In8Te2Se5S (Pm) | PBE+D3(BJ) | unit-cell edge length a: 9.639 Å | cell parameter along the b axis: 4.099 Å | cell length c: 12.67 Å | mass density: 5.445 g/cm3 | mean nearest-neighbour distance: 2.665 Å | conventional unit cell angle β: 102.7 degrees